At the DFT-r2SCAN level, GdTiNbO6 [Pnc2] shows a largest atomic magnetic moment of 6.87 μ_B, a magnetic polarization J of 0.00 T and an energy by which FM order is favored over the best competing order of -1 meV per magnetic atom.
According to DFT-r2SCAN, La5NiBi2 [Pnma] (remark: the magnetic order is undecided) has a largest atomic magnetic moment of 0.22 μ_B, a magnetic polarization J of 0.04 T and an absolute DOS spin polarization at EF of 22 %.
According to DFT-r2SCAN, Zr4Fe7Si [Pnnm] has a largest atomic magnetic moment of 2.74 μ_B, a magnetic polarization J of 0.80 T, an absolute DOS spin polarization at EF of 20 % and an energy by which FM order is favored over the best competing order of 72 meV per magnetic atom.
According to DFT-PBEsol, Na5Ca7Co4N12 [Pm] (remark: the magnetic order is undecided) has a largest atomic magnetic moment of 0.68 μ_B, a magnetic polarization J of 0.01 T, an absolute DOS spin polarization at EF of 9 % and an energy by which FM order is favored over the best competing order of -22 meV per magnetic atom.
At the DFT-r2SCAN level, CaGd3LuSi3O13 [P63] (remark: the magnetic order is undecided) shows a largest atomic magnetic moment of 6.84 μ_B, a magnetic polarization J of 0.00 T and an energy by which FM order is favored over the best competing order of -1 meV per magnetic atom.
According to DFT-r2SCAN, CoOs3As8 [C2/m] (remark: the magnetic order is undecided) has a largest atomic magnetic moment of 0.92 μ_B, a magnetic polarization J of 0.06 T, an absolute DOS spin polarization at EF of 100 % and an energy by which FM order is favored over the best competing order of 4 meV per magnetic atom.
At the DFT-r2SCAN level, TiNiRh2 [P63/mmc] (remark: the magnetic order is undecided) shows a largest atomic magnetic moment of 0.45 μ_B, a magnetic polarization J of 0.00 T, an absolute DOS spin polarization at EF of 0.00 % and an energy by which FM order is favored over the best competing order of -1 meV per magnetic atom.
At the DFT-r2SCAN level, Fe4BSb2 [I4/mcm] (remark: the magnetic order is undecided) shows a largest atomic magnetic moment of 2.50 μ_B, a magnetic polarization J of 1.12 T, an absolute DOS spin polarization at EF of 53 % and an energy by which FM order is favored over the best competing order of 0.0 meV per magnetic atom.
According to DFT-r2SCAN, Hf12C8Sb8Te [R-3m] has a largest atomic magnetic moment of 0.83 μ_B, a magnetic polarization J of 0.00 T, an absolute DOS spin polarization at EF of 0.00 % and an energy by which FM order is favored over the best competing order of -4 meV per magnetic atom.
According to r²SCAN+U, Li2MnW3O12 [P2/c] has a largest atomic magnetic moment of 2.62 μ_B, a magnetic polarization J of 0.00 T and an energy by which FM order is favored over the best competing order of -7 meV per magnetic atom.
According to DFT-r2SCAN, Sr2InRuO6 [R-3] has a largest atomic magnetic moment of 1.59 μ_B, a magnetic polarization J of 0.00 T and an energy by which FM order is favored over the best competing order of -18 meV per magnetic atom.
According to r²SCAN+rVV10, Nb5S8 [P312] (remark: the magnetic order is undecided) has a largest atomic magnetic moment of 1.07 μ_B, a magnetic polarization J of 0.02 T, an absolute DOS spin polarization at EF of 27 % and an energy by which FM order is favored over the best competing order of -6 meV per magnetic atom.
At the DFT-r2SCAN level, RuTaO4 [Cmmm] (remark: the magnetic order is undecided) shows a largest atomic magnetic moment of 0.67 μ_B, a magnetic polarization J of 0.18 T, an absolute DOS spin polarization at EF of 79 % and an energy by which FM order is favored over the best competing order of 3.2 meV per magnetic atom.
According to DFT-r2SCAN, K2PtO4 [I4/mmm] has a largest atomic magnetic moment of 0.47 μ_B, a magnetic polarization J of 0.00 T and an energy by which FM order is favored over the best competing order of -1.4 meV per magnetic atom.
At the r²SCAN+U level, La2NiIrO6 [P21/c] shows a largest atomic magnetic moment of 1.66 μ_B, a magnetic polarization J of 0.09 T and an energy by which FM order is favored over the best competing order of -8 meV per magnetic atom.
According to DFT-r2SCAN, Mg3Mn2Ti5N10 [Cm] has a largest atomic magnetic moment of 3.57 μ_B and an energy by which FM order is favored over the best competing order of -27.9 meV per magnetic atom.